Be2SiCN4 [I-4]
functional: PET-OMAD-S+D3(BJ) (machine-learned potential)
energy of mixing from BeCN2 and BeSiN2 in the I-42d structure: 72.53 meV/atom